[transition-state theory on ωB97M-V//r2SCAN+rVV10] amorphous HfO2 with 6.7 OH/nm², reaction [C4H9S]* + ZrCl4 → Cl* + [C4H9S]ZrCl3 at a full inhibitor layer of butanethiol (bound by BuSH + OH* → C4H9S* + H2O; 3.3 per nm²), less one molecule per cell,, 1.19 nm² cell, gas at 10 Pa (remark: not checked against measurements; from a constrained structure, not a true saddle; one patch of a glass that a learned potential made; the separated products may be too high; with estimated vibrations): log10 of the site-normalized net reaction rate in s⁻¹ at 150 °C, with competing channels neglected = -7.0, log10 of the site-normalized net reaction rate in s⁻¹ at 250 °C, with competing channels neglected = -1.5, log10 of the site-normalized net reaction rate in s⁻¹ at 350 °C, with competing channels neglected = 1.7
[transition-state theory on rev-vdW-DF2//r2SCAN+rVV10] bare TiN(100), reaction [C4H10N]* + Mo(CO)6 → [C4H10N]Mo(CO)5* + CO at a full inhibitor layer of butylamine (bound by BuNH2 → C4H10N* + ½ H2; 5.6 per nm²), 1.78 nm² cell, gas at 10 Pa (remark: not checked against measurements; from a constrained structure, not a true saddle; its electronic state is in doubt; the final products' energy is unknown; with estimated vibrations): log10 of the site-normalized net reaction rate in s⁻¹ at 150 °C, with competing channels neglected = -48.2, log10 of the site-normalized net reaction rate in s⁻¹ at 250 °C, with competing channels neglected = -39.4, log10 of the site-normalized net reaction rate in s⁻¹ at 350 °C, with competing channels neglected = -33.3